We ran DFT (r2SCAN) on TaW [Cmme] and found that its CIE L* is 79, its color coordinate a* is 1, its b* coordinate in CIELAB colour space is 2 and its CIELAB chroma C* is 3.
We ran DFT (r2SCAN) on V<sub>2</sub>CrZn [P4/mmm] and found that its CIE L* is 82, its color coordinate a* is 2, its b* coordinate in CIELAB colour space is 3 and its CIELAB chroma C* is 3.
We ran DFT (r2SCAN) on Pd<sub>3</sub>CuAl<sub>4</sub> [P4/mmm] and found that its CIE L* is 73, its color coordinate a* is 6, its b* coordinate in CIELAB colour space is -1 and its CIELAB chroma C* is 6.
When YScCuGa [F-43m] is calculated with DFT (r2SCAN), the CIE L* is 73, the color coordinate a* is 4, the b* coordinate in CIELAB colour space is 4 and the CIELAB chroma C* is 6.
When Sc4Ir3Ag [P4/mmm] is calculated with DFT (r2SCAN), the CIE L* is 76, the color coordinate a* is 4, the b* coordinate in CIELAB colour space is 19 and the CIELAB chroma C* is 19.
When BaAg<sub>6</sub>Ge<sub>2</sub> [P4/mmm] is calculated with DFT (r2SCAN), the CIE L* is 83, the color coordinate a* is -6, the b* coordinate in CIELAB colour space is 2 and the CIELAB chroma C* is 6.
We ran DFT (r2SCAN) on La<sub>2</sub>Pt<sub>3</sub>Ga<sub>5</sub> [Ibam] and found that its CIE L* is 73, its color coordinate a* is 1, its b* coordinate in CIELAB colour space is 1 and its CIELAB chroma C* is 1.
We ran r2SCAN+rVV10 on La<sub>2</sub>CoGaBi [P4/mmm] and found that its CIE L* is 76, its color coordinate a* is 2, its b* coordinate in CIELAB colour space is 1 and its CIELAB chroma C* is 2.
We ran DFT (r2SCAN) on SrPd2AlSn [P4/nmm] and found that its CIE L* is 81, its color coordinate a* is 3, its b* coordinate in CIELAB colour space is 9 and its CIELAB chroma C* is 9.
We ran DFT (r2SCAN) on SrMo<sub>2</sub>Si<sub>2</sub>C [P4/mmm] and found that its CIE L* is 78, its color coordinate a* is -2, its b* coordinate in CIELAB colour space is 8 and its CIELAB chroma C* is 8.
We ran DFT (r2SCAN) on Ca<sub>4</sub>Pt<sub>2</sub>Zn<sub>3</sub> [C2/m] and found that its CIE L* is 84, its color coordinate a* is -4, its b* coordinate in CIELAB colour space is 10 and its CIELAB chroma C* is 11.
When LaY3Pd12 [P4/mmm] is calculated with DFT (r2SCAN), the CIE L* is 75, the color coordinate a* is -1, the b* coordinate in CIELAB colour space is -7 and the CIELAB chroma C* is 7.
We ran DFT (r2SCAN) on La<sub>2</sub>Pd<sub>4</sub>Pt<sub>2</sub>Ge [I4/mmm] and found that its CIE L* is 74, its color coordinate a* is 3, its b* coordinate in CIELAB colour space is 1 and its CIELAB chroma C* is 3.
We ran DFT (r2SCAN) on CaTiPt [P4/nmm] and found that its CIE L* is 71, its color coordinate a* is 6, its b* coordinate in CIELAB colour space is 10 and its CIELAB chroma C* is 12.
We ran DFT (r2SCAN) on SrMg<sub>2</sub>GaSi [I4mm] and found that its CIE L* is 78, its color coordinate a* is 1, its b* coordinate in CIELAB colour space is 7 and its CIELAB chroma C* is 7.
When MgCuAgAu [F-43m] is calculated with DFT (r2SCAN), the CIE L* is 92, the color coordinate a* is 2, the b* coordinate in CIELAB colour space is 29 and the CIELAB chroma C* is 29.